Simulation summary

the gas-phase reaction e + PtOBr2 → PtOBr + Br⁺ + 2e was studied in PBE0-D3(BJ)//ωB97X-D3(BJ) (remark: not checked against measurements; includes a large, rough spin-orbit shift; a ground state's spin is unsure), where its thermochemical threshold at 0 K equals 13.62 eV.

Within r2SCAN+rVV10, isopropoxodimethylaluminium adsorbed on pristine Mo(110) (surface cell area 1.12 nm²) is found to have a non-dissociative adsorption energy (negative if bound) of -2.87 eV.

Within rev-vdW-DF2//r2SCAN+rVV10, the reaction O-[C3H9Si]* + Hf(NO3)4 → O-Hf(NO3)3* + [C3H9Si]NO3 at a full inhibitor layer of (dimethylamino)trimethylsilane (bound by SiMe3(NMe2) + H* → SiC3H9* + C2H7N; 2.8 per nm²) on a-SiO2 (4.1 OH/nm²) (surface cell area 1.45 nm²) (remark: not checked against measurements; one patch of a glass that a learned potential made; the slab has a lower form) is found to have a saddle-point energy relative to the isolated reactants of 1.52 eV, an activation energy from the adsorbed state of 2.09 eV, a reaction energy from the separated reactants to the adsorbed products of 0.78 eV and a net reaction energy with reactants and products at infinite separation of 0.18 eV.

Within LAK on r2SCAN geometries, a Ga atom (bonded to 5 O; to 6 O without the defect; 2.11 Å from the defect) at an O vacancy (charge +2; the missing O was bonded to 1 In and 2 Ga; nearest metals Ga at 2.1 Å, In at 2.4 Å, Ga at 2.5 Å, Ga at 3.2 Å and Ga at 3.4 Å) in amorphous oxide with a metal composition of In:Ga:Zn = 1:2:1 (remark: such values missed their lab check; a learned potential made the glass) is found to have a nuclear quadrupole coupling constant C_Q of ⁷¹Ga of -22.7 MHz.

the reaction CH3N(CH2)NH2* → CH3N(CH)NH2* + H* on Ru(0001) was studied in RPBE//rev-vdW-DF2, where its reaction barrier measured from the adsorbed reactant equals 0.57 eV.

the gas-phase oxidative addition Ru(cymene) + SiH2Cl2 → Ru(SiH2Cl)(cymene)Cl (cymene: p-cymene) was studied in ωB97X-D3(BJ), where its partial charge on the product's ruthenium atom (Hirshfeld scheme) equals 0.29 e.

Within HSE06 on r2SCAN geometries, a Zn atom (bonded to 3 O and 1 H; to 4 O without the defect; 1.71 Å from the defect) at an O vacancy holding two H (charge 0; as two H on metals; the missing O was bonded to 1 In and 3 Zn; nearest metals Zn at 1.9 Å, Zn at 2.1 Å, Zn at 2.3 Å, In at 2.6 Å and Zn at 3.1 Å) in amorphous In-Ga-Zn oxide (In:Ga:Zn = 1:1:4) (remark: such values missed their lab check; a learned potential made the glass) is found to have a zinc-67 quadrupolar coupling C_Q of -11.3 MHz.

An unsupported (111) film with a thickness of 0.61 nm, made of cubic TiN (Fm-3m) (5 atomic planes, top and bottom surfaces terminated by titanium) was studied in PBEsol on rescaled r2SCAN geometries, where its maximum atomic magnetic moment equals 0.72 μ_B, its lowest site magnetic moment (largest moment taken as positive) equals -0.05 μ_B and its signed sum of atomic magnetic moments in the 5-atom cell equals 1.39 μ_B.

Hf_{i} diffusion in c-Si (path: the lowest for long-range travel, charge +1) was studied in HSE (remark: a change of spin could lower the barrier; the same calculation in r2SCAN missed its lab check), where its lowest eigenvalue of the saddle-point elastic dipole tensor relative to the orientation-averaged ground state (positive for lattice expansion) equals -2.0 eV, its middle eigenvalue of ΔP = P_saddle − ⟨P_ground state⟩, with ⟨ ⟩ the average over orientations (positive for lattice expansion) equals 9.7 eV and its largest eigenvalue of ΔP_ij = P_ij(saddle) − ⟨P_ij(ground state)⟩ averaged over orientations (positive for lattice expansion) equals 9.7 eV.

An N atom (in C8H25HfN4; bonded to 2 C and Hf; one of 2 alike) of reacted Hf(NMe2)4 (turned into C8H25HfN4 (with H from the slab, on Hf and O)) on a-HfO2 (6.7 OH/nm²) (coverage 0.84 × 10¹⁴ cm⁻²) was studied in r2SCAN+rVV10 (remark: one small patch, and a learned potential made the glass; other products may be lower), where its N–C bond length equals 1.45 Å, its N–Hf bond length equals 2.07 Å and its z coordinate relative to the highest non-hydrogen atom of the slab without adsorbate equals 1.0 Å.

A Ga atom (bonded to 4 O; 3.54 Å from the defect) at an O vacancy (charge 0; the missing O was bonded to 1 In, 1 Ga and 2 Zn; nearest metals Ga at 1.6 Å, Zn at 1.9 Å, Zn at 2.5 Å, In at 2.5 Å and Ga at 3.5 Å) in non-crystalline InGaZnO4 formed by cooling at 3 kelvin per picosecond was studied in HSE06 on r2SCAN geometries (remark: such values missed their lab check; a learned potential made the glass), where its nuclear quadrupole coupling constant C_Q of ⁷¹Ga equals 12.3 MHz.

the gas-phase reaction CoCp2 + HF → CoCpF + CpH was studied in PBE0-D3(BJ) (remark: not checked against measurements; a ground state's spin is unsure; the products need a change of spin; the barrier from the reactants' complex may be much higher), where its enthalpy of activation, ΔH‡, at T = 298 K for a single step, with separated reactants as the zero of enthalpy equals 78.4 kJ/mol and its entropic term ΔS‡ of the one-step barrier at 298 K and 1 bar, measured from separated reactants equals -125 J/(mol K).

Within PBEsol (partly with r2SCAN force constants) + T-matrix and Boltzmann transport, interstitial Na in cubic BAs (F-43m) (charge +1, no free-carrier scattering) (remark: the same calculation in r2SCAN missed its lab check on dopants that give free carriers) is found to have a critical defect density n_c for a 10% loss of lattice thermal conductivity (LTC) at room temperature of 5.4e+17 per cm³ and a critical defect density n_c for a 50% loss of lattice thermal conductivity (LTC) at room temperature of 6.2e+18 per cm³.

Within B3LYP-D4/C-PCM, the second transition state of the Si-N bond-breaking wet-etch reaction between aqueous NH3 and Si(NHSiH3)2(OH)-NHSiH3 (SiN_x cluster model) (3 further explicit waters, etchant at 1 mol/L, associative path; at this point: Si-N breaks) is found to have a Si–N(leaving group) distance of 2.361 Å and an imaginary frequency magnitude of 128 cm-1.

Within rev-vdW-DF2, the sublimation 1/2 Ga2(hmds)2(Me)2(NH2)2(s) → GaC7H23N2Si2(g) (molecular crystal, sp. gr. P21/c, Z(primitive) = 2) (remark: this method missed its lab check on differences between like compounds; this functional's sublimation energies depend on the pseudopotentials) is found to have an E_sub (no ZPE or thermal corrections) of 164.1 kJ/mol and a subl. enthalpy (298 K, ΔE_static − 2RT approximation) of 159.2 kJ/mol.

Within r²SCAN, a-InGaZnO (In:Ga:Zn = 1:4:1) with one O atom replaced by N (at the position of a host O atom formerly bound to Ga (1.83 Å), Ga (1.87 Å) and Ga (1.97 Å)) (remark: a learned potential made the glass; not checked against measurements, and a related check on crystals missed; one site in one model) is found to have a (+/−) defect level above the top of the valence band of 0.72 eV.